First-principles data

According to ωB97M-V/SMD//B3LYP-D4 with no outer waters, [GaF$_3$(OH)(H$_2$O)$_2$]- in aqueous media (octahedrally coordinated, singlet spin state) has an intrinsic atomic orbital charge on Ga of 1.36 e, a mean intrinsic atomic orbital charge per F ligand of -0.69 e, an intrinsic atomic orbital charge on the hydroxide ligand of -0.61 e, a mean intrinsic atomic orbital charge per water ligand of 0.16 e and an intrinsic atomic orbital charge on the most positive H of 0.431 e. According to r2SCAN+rVV10 with PBEsol's Born charges and ε∞, rutile-structured TiO$_2$ with 2 yttrium substituted for titanium and 2 interstitially incorporated lithium per 8 formula units (lowest arrangement found, stress-free, space group Ima2, the ideal rutile cell's axes a ≤ b, single domain at 0 K and fixed strain) (remark: this method missed its lab check; functionals disagree on how polar it is; the cell is polar, so this may be a frozen ferroelectric's response; undoped rutile TiO2 comes out much too soft) has a permittivity between fields of ±1 MV/cm (along c) of 41.8, a polarization induced by 1 MV/cm (along c, in the stiffer sense) of 3.40 μC/cm², an energy density stored at 1 MV/cm (along c, in the stiffer sense) of 1.67 J/cm³, a polarization induced by 1 MV/cm (along c, in the softer sense) of 3.84 μC/cm² and an energy density stored at 1 MV/cm (along c, in the softer sense) of 1.98 J/cm³. According to RPBE + dilute-defect thermodynamics, V$_\text{Co}$ in CoSi$_2$ (Fm-3m, cubic) (remark: not checked against measurements) has an effective formation energy at low temperature (stoichiometric crystal) of 0.83 eV. At the ωB97M-V//ωB97X-D3(BJ) level, the neutral H loss channel in DEA to gaseous CH$_2$FCH$_2$ leaving CH$_2$FCH⁻ as a loosely bound complex (parent molecule: 2-fluoroethyl radical) (remark: not checked against measurements) shows a thermochemical threshold energy at 0 K of 2.62 eV. At the HSE06-D3(BJ)//r2SCAN+rVV10 level, the etch step (*Ge)(*GeH)(*Si)SiH + HCl(g) → (*Ge)(*GeH)SiHCl + *SiH (HCl breaking the Si-Si back bond) on Si0.5Ge0.5(100)-(2×1), with one H on each dimer atom (at the Si that starts bonded to H at 1.49, Si at 2.36, Ge at 2.40 and Ge at 2.45 Å, whose 2.36 Å bond breaks, 1.22 nm² cell) (remark: its k-points omit Γ, so the gap may be too wide; one random arrangement of the alloy) shows a theoretical gap of the thin slab with its surface states (before the step) of 2.07 eV, a highest occupied level of the slab (before the step, relative to vacuum) of -5.27 eV, a lowest unoccupied level of the slab (before the step, relative to vacuum) of -3.20 eV, a theoretical gap of the thin slab with its surface states (after the step, with any gaseous product gone) of 2.17 eV, a highest occupied level of the slab (after the step, with any gaseous product gone, relative to vacuum) of -5.48 eV and a lowest unoccupied level of the slab (after the step, with any gaseous product gone, relative to vacuum) of -3.31 eV. At the B2GP-PLYP-D3(BJ)//ωB97X-D3(BJ) level, gas-phase dissociative attachment (e + FeI(CO)$_4$ → CO + FeI(CO)$_3$⁻) (remark: not checked against measurements; the double hybrid and the other functionals disagree; a ground state's spin is unsure; spin-contaminated) shows a thermochemical threshold energy at 0 K of -0.70 eV. According to transition-state theory with Eckart tunneling on PBE0-D3(BJ)//ωB97X-D3(BJ), gas-phase silyl group transfer between HfI$_4$ and SiH$_4$ producing Hf(SiH$_3$)I$_3$ and HI (remark: not checked against measurements) has a log10 of the rate constant in cm³ molecule⁻¹ s⁻¹ (100 °C, high-pressure limit) of -37.3, a log10 of the rate constant in cm³ molecule⁻¹ s⁻¹ (200 °C, high-pressure limit) of -31.9, a log10 of the rate constant in cm³ molecule⁻¹ s⁻¹ (300 °C, high-pressure limit) of -28.3 and a log10 of the rate constant in cm³ molecule⁻¹ s⁻¹ (400 °C, high-pressure limit) of -25.8. According to B2GP-PLYP-D3(BJ)//ωB97X-D3(BJ), gaseous TeI4 (name: tellurium tetraiodide) (remark: not checked against measurements; probably a little low, as the bonds to iodine come out too short) has a vertical electron affinity of 2.39 eV and an anion vertical detachment energy of 3.90 eV. At the LAK on r2SCAN geometries level, an O atom (bonded to 3 Ga; 2.70 Å from the defect) at an O vacancy (charge +2; the missing O was bonded to 2 In and 1 Zn; nearest metals In at 2.2 Å, Ga at 2.4 Å, Zn at 2.7 Å, Ga at 3.0 Å and In at 3.0 Å) in amorphous InGaZnO4 (remark: such values missed their lab check; a learned potential made the glass) shows a quadrupole coupling C_Q of ¹⁷O of 4.73 MHz. At the optB88-vdW//rev-vdW-DF2 level, the net reaction RuO$_4$(gas) + 2 N$_2$H$_4$(gas) → Ru(solid) + 2 N$_2$(gas) + 4 H$_2$O(gas) (remark: this method missed its lab check, putting depositions too far uphill) shows an electronic reaction energy of -6.76 eV, a reaction free energy with each gas at 1 bar (200 °C) of -9.14 eV, a reaction free energy with each gas at 1 bar (300 °C) of -9.58 eV and a reaction free energy with each gas at 1 bar (400 °C) of -10.03 eV. According to RPBE//r2SCAN+rVV10, the reaction H(g) + F* → HF(g) (abstraction by a radical) at a surface Si atom on F-passivated Si(001)-(2×1) (surface cell area 2.36 nm²) (remark: not checked against measurements) has a reaction energy (from the separated reactants to the separated products) of -0.48 eV. At the r2SCAN level, a Ga atom (bonded to 4 O; to 5 O without the defect; 3.62 Å from the defect) at interstitial H (charge +1; as a hydroxyl; nearest metals Ga at 2.3 Å, Zn at 2.4 Å, Ga at 2.7 Å, Zn at 2.9 Å and Ga at 3.6 Å) in amorphous mixed oxide of indium, gallium and zinc in the atomic proportions 1:1:2 (remark: not checked against measurements; a learned potential made the glass; without the cell's charged background, about 0.2 eV higher per unit of positive charge; with the core hole its sign may differ) shows an initial-state Ga 1s binding-energy shift (relative to its element's mean in the defect-free film) of -0.13 eV and an initial-state Ga 1s binding-energy shift (relative to the same atom without the defect) of 0.08 eV. According to r2SCAN+rVV10, the band of the antisymmetric C-H stretch of CH3 bonded to N (6 modes per cell) at the reacting site after the step Ge-H* + Hf(NEtMe)4 → Ge-Hf(NEtMe)3* + HNEtMe on H-passivated Ge(100)-2×1 surface made up of H–Ge–Ge–H dimers (1.3 nm² supercell) (remark: the product may have lower forms) has a harmonic wavenumber (intensity-weighted mean) of 2982 cm-1, an anharmonic wavenumber (Morse estimate) of 2849 cm-1 and a harmonic wavenumber with D in place of H of 2205 cm-1. At the r2SCAN+rVV10 level, NH$_3$ on clean α-Al$_2$O$_3$(1-102) (non-dissociative adsorption, θ = 0.82 nm⁻²) shows a net Bader charge on the adsorbate of 0.01 e and a vacuum level shift on adsorption of -0.67 eV. According to ωB97M-V/C-PCM//B3LYP-D4, the aqueous-phase Ge–Ge cleavage reaction of GeH$_2$(OH)-GeH$_3$ (a cluster model for Ge) with HF (3 added explicit waters, c(etchant) = 1 mol/L, along the associative path) (remark: this method missed its lab check; no saddle was found, so a constrained structure stands in for it; in ωB97M-V/SMD it lies below a neighboring minimum, so is no barrier from that side) has a Gibbs energy of the second transition state relative to the separated reactants (Ge-Ge breaks, 25 °C) of 152.7 kJ/mol. According to rev-vdW-DF2, AlH$_2$(N(CH$_3$)$_3$)* on mixed Al/Sc-terminated Al$_3$Sc(111) (remark: this method missed its lab check) has a formation energy (against Al(s), CH4(g), NH3(g) and H2(g)) of 1.07 eV. According to LDA, Ta-doped polar orthorhombic (Pca2_1) HfO$_2$ with Ta on 12.5% of the cation sites and compensating vacancies on 3.12% of the cation sites (stress-free, single Hf$_{27}$Ta$_4$O$_{64}$ special quasirandom structure, collective polarization reversal through the nonpolar tetragonal intermediate) (remark: not checked against measurements; the tetragonal structure is distorted) has a switching barrier of 71.9 meV per formula unit, an energy of the reversed state relative to the start, with the dopants left in place of 3.8 meV per formula unit and a spontaneous polarization (half the charge switched along c) of 59.7 μC/cm². According to ωB97X-D3(BJ), the transition state of the gas-phase reaction HfCl4 + SiH3OSiOSiH3 → Hf(SiCl(OSiH3)2)Cl3 (singlet path, step 1 of 2; second reactant: a molecular model of a twofold Si, which is a silylene; surface modeled: silica) has a magnitude of the imaginary frequency of 58 cm-1 and a total Hirshfeld charge on the first reactant's atoms of -0.13 e. According to r2SCAN+rVV10, Y-doped wurtzite GaN with Y on 33.3% of cation sites ((0001) film with ε$_{xx}$ = ε$_{yy}$ = 0% in the film plane, one Ga$_{32}$Y$_{16}$N$_{48}$ SQS supercell, all dipoles reversed together via the layered hexagonal structure) has a spontaneous polarization (half the charge switched along c) of 106.1 μC/cm², a mean travel of the anions relative to the cations of 1.164 Å and an effective charge of an anion over its travel of -3.01 e. At the CCSD(T)//PBE0-D3(BJ) level, the gas-phase reaction AlMe2 → AlMe + Me (remark: not checked against measurements) shows a bond dissociation enthalpy at 298 K of 177.5 kJ/mol. At the PBE0-D3(BJ)//ωB97X-D3(BJ) level, the insertion TaF$_5$(g) + SiF$_2$(g) → Ta(SiF$_3$)F$_4$(g) (remark: the same calculation in ωB97M-V missed its lab check on transition metals' reaction enthalpies) shows a reaction enthalpy at 298 K of -106.6 kJ/mol. According to HSE06 on r2SCAN geometries, a Ga atom (bonded to 4 O; 2.97 Å from the defect) at interstitial H (charge -1; as a hydroxyl; nearest metals Ga at 2.4 Å, Ga at 2.4 Å, In at 2.5 Å, In at 2.6 Å and Ga at 3.0 Å) in a-In-Ga-O (cation ratio In:Ga = 1:5) (remark: such values missed their lab check; a learned potential made the glass; metals trap two of the electrons, and in HSE06 such forms are almost never as stable as charge +1) has a quadrupole coupling C_Q of ⁷¹Ga of 9.8 MHz. At the LAK level, interstitial O in a stack of orthorhombic Hf0.5Zr0.5O2 between TiN(111) electrodes (6.7 Å from the electrode's outer plane at interface 1, in the orthorhombic Hf0.5Zr0.5O2, 6.3×10¹³ per cm²) (remark: one site in one model; the defect moves or rebonds away from this site) shows a number of Bader electrons that the electrode gains from the defect of -0.55 and a Bader charge of the O atom of -1.37 e. According to ωB97M-V without VV10//ωB97X-D3(BJ), gaseous CFClI (name: chlorofluoroiodomethyl radical) has a dipole moment of 0.75 D. According to LDA, ZrO$_2$ (polar orthorhombic, Pca2_1) co-doped with Al on 3.12% and Sc on 3.12% of cation sites, with charge-compensating vacancies on 1.56% of the O sublattice (stress-free, single Zr$_{30}$AlScO$_{63}$ special quasirandom structure, collective polarization reversal through the nonpolar tetragonal intermediate) (remark: not checked against measurements) has a switching barrier of 40.0 meV per formula unit, an energy of the reversed state relative to the start, with the dopants left in place of 32.3 meV per formula unit and a spontaneous polarization (half the charge switched along c) of 49.6 μC/cm². According to HSE06+rVV10 on r2SCAN+rVV10 geometries, one Hf atom on free-standing pristine monolayer 1H-WSe2 (remark: not checked against measurements; a trap on the path costs more to leave; the highest hop lies on one face, not in the crossing; assumes that the spin changes freely) has a barrier to pass through the sheet from where it lands of 0.37 eV. According to r2SCAN+rVV10, the reaction Ru(tmm)(CO)3 → C7H5O3Ru* + H* (by C-H scission; Ru(tmm)(CO)3 = tricarbonyl(trimethylenemethane)ruthenium) at a full inhibitor layer of butanal (bound by butanal → C4H7O* + ½ H2; 4.0 per nm²), less one molecule per cell, on clean W(110) (1.48 nm² surface unit cell) (remark: not checked against measurements; no path to this product was searched; the inhibitors move aside, over an unknown barrier) has a reaction energy (from the separated reactants to the adsorbed products) of -2.63 eV. According to r2SCAN+rVV10, vacancy-compensated Sc-doped Pca2₁ HfO$_2$, Sc on 18.8% of cation sites and vacancies on 4.69% of O sites (zero external stress, random alloy modelled by one Hf$_{26}$Sc$_6$O$_{61}$ SQS) (remark: not checked against measurements; the polar phase is strongly distorted; a more distorted form of the stress-free polar phase is lower) has a lattice constant a of 5.166 Å, a lattice constant b of 5.037 Å and a lattice constant c of 5.062 Å. According to r2SCAN+rVV10 with HSE06 band edges, H$_\text{S}$ in 3R-MoS$_2$ (R3m, rhombohedral) (3a site, 3-fold coordinated by Mo, average neighbour distance 2.40 Å, at the chemical potentials giving the lowest formation energy, μ_H = -0.71 eV and μ_S = -1.49 eV referenced to the elements) (remark: not checked against measurements) has a formation energy with Fermi level at valence band top (charge +1) of 1.67 eV, a formation energy with Fermi level at valence band top (charge 0) of 1.93 eV, a formation energy with Fermi level at valence band top (charge -1) of 2.74 eV, a formation energy with Fermi level at valence band top (charge -2) of 4.40 eV and a formation energy with Fermi level in mid gap of 1.93 eV. At the rev-vdW-DF2//r2SCAN+rVV10 level, the reaction Zr* + F* + Hhfac(g) → Zr(hfac)* + HF(g) at a top Zr atom (originally bonded to 6 F) on a-ZrF$_4$ (surface unit cell of 1.39 nm²) (remark: not checked against measurements; one site of one small amorphous model) shows a reaction energy of the ligand's uptake of -0.13 eV. According to PBEsol, the band of the N-H stretch of weakly hydrogen-bonded NH2 bonded to Hf and Si (one mode per cell) at the reacting site before the step N-HfCl3* + NH3 → N-HfCl2(NH2)* + HCl (earlier: HfCl4 binds at N-H and loses Cl as HCl) on (0001) face of beta-Si$_3$N$_4$ carrying 6.0 NH$_2$ sites and 6.0 NH sites per nm² (1.5 nm² supercell) (remark: not checked against measurements) has an infrared intensity (per cell, field normal to the surface) of 43 km/mol. According to vdW-DF2, MgCp2 adsorbed on bare θ-TaN(0001), ending in Ta (coverage 1.12 per nm², intact) (remark: the same calculation in r2SCAN+rVV10 missed its lab check; partly dissociated, with a bond stretched by over 18%; the surface is metastable, as it has a lower form; at best metastable, as a reacted form is lower in r2SCAN+rVV10) has an adsorption energy (negative if bound) of -1.48 eV.